Computed values

crystal	space group	case	theory	remark	formation energy ΔEf with the Fermi level at the center of the bandgap [eV]	ground-state defect charge for EF − EV = Eg/2 [e]
MgSe4Zn3	P-43m, #215	chromium-for-magnesium substitution (Cr_{Mg}), ordered alloy, chemical potentials referenced to the elemental phases	rev-vdW-DF2 with HSE06 band edges	not checked against measurements	2.72	0.00